DFT results

Formula	System	Theory	Remark	Energy of the segregated solute minus that of the solute on a substitutional site in bulk Si [eV]
Cu substituting for Si at the Σ5 (210)[001] symmetric tilt grain boundary in diamond-cubic Si	substituting for Si 0.8 Å from the boundary plane, charge 0, one solute atom per 0.99 nm²	r²SCAN	not checked against measurements	-0.78